With PBEsol ΔSCF on r2SCAN+rVV10 geometries, we obtain for a surface F atom (bonded to Al; 0.1 Å below the adsorbate-free surface's top heavy atom; one of 7 alike) beside intact adsorbed SiH2Cl2 on AlN(0001), with three F for every four top Al atoms (coverage 1.00 per nm²) (remark: its lab check passed, but had no case like this; the slab has an unscreened polarization field; the slab's own field lowers the top's lines by roughly 0.55 eV against the substrate's; at best metastable, as a reacted form is lower; a bond of the surface opens) a F 1s BE (vs. E_vac of the adsorbate-free surface, one-point calibration to experiment) of 690.06 eV.

Calculations on an F atom (bonded to Mo; one of 2 alike) of intact adsorbed MoF6 on hydroxyl-terminated monoclinic HfO2 (-111) (terminal OH: 2.3 nm⁻², bridging OH: 2.3 nm⁻², H2O: 2.3 nm⁻²) (adsorption density 0.76 nm⁻²) with r2SCAN ΔSCF on r2SCAN+rVV10 geometries (remark: its lab check passed, but had no case like this; a bond of the surface opens; less sure, as electrons probably drifted into a level that the hole pulls down) yield a F 1s BE (vs. E_vac of the adsorbate-free surface, one-point calibration to experiment) of 689.63 eV.

With PBEsol ΔSCF on r2SCAN+rVV10 geometries, we obtain for an F atom (bonded to Ga of the surface; F-surface Ga 1.78 Å) of reacted NF3 (split into N2 (with N from the slab, on Ga) and 3 × F (on Ga)) on bare GaN(10-10) (coverage 1.01 per nm²) (remark: its lab check passed, but had no case like this; other products may be lower) a F 1s BE (vs. E_vac of the adsorbate-free surface, one-point calibration to experiment) of 688.32 eV.